Computed values

crystal & symmetry & system & method & remark & result \\
\hline
rubidium samarium oxide (RbSmO$_2$) & R$\bar{3}$m & magnesium-for-samarium substitution, under the most favorable growth conditions for the defect & r2SCAN with HSE06 band edges & further charges may be stable & formation energy in the +2 charge state with the Fermi level at the valence band maximum 0.51 eV; formation energy in the +1 charge state with the Fermi level at the valence band maximum 1.32 eV; formation energy in the 0 charge state with the Fermi level at the valence band maximum 1.98 eV; formation energy in the -1 charge state with the Fermi level at the valence band maximum 3.25 eV \\
orthorhombic Ca2MgAs2 & Cmc2_1 & interstitial magnesium (Mg_i), in the growth that favours it most & r2SCAN+rVV10 with HSE06 band edges & further charges may be stable & formation energy in the +2 charge state with the Fermi level at the valence band maximum -1.61 eV; formation energy in the +1 charge state with the Fermi level at the valence band maximum 0.20 eV; formation energy in the 0 charge state with the Fermi level at the valence band maximum 2.07 eV \\
Pb0.756Mg0.244Se & Fm-3m & chemically disordered alloy & HSE06 & - & calculated Eg (with SOC) 0.97 eV \\
tetragonal Ta4Co5As5 & I-4 & hydrogen interstitial defect (H_i) & r2SCAN with HSE06 band edges & - & transition level ε(+/-) measured from the VBM 1.63 eV; transition level ε(+/-) measured down from the CBM 0.26 eV \\
WAs2 & C2/m & (20-1) surface, ending in As over As and W & r²SCAN & - & change in distance of the outermost As atoms from the slab midplane on relaxation 0.07 angstrom \\
zircon-type hafnium silicate & - & pair made of a hydrogen interstitial defect and a silicon vacancy (H_i–V_Si) & PBE0 & - & metastable transition level ε(2-/3-) measured from the VBM 3.04 eV \\
monoclinic La4N2Se3 & C2/c & nitrogen vacancy (V_N) & r2SCAN+rVV10 with HSE06 band edges & further charges may be stable & luminescence band width at room temperature for capture of an electron by the defect with charge +3 0.39 eV \\
B2 VRu & - & (110) surface, outermost layer VRu, subsurface VRu & r²SCAN & - & E_vac − EF 4.8 eV \\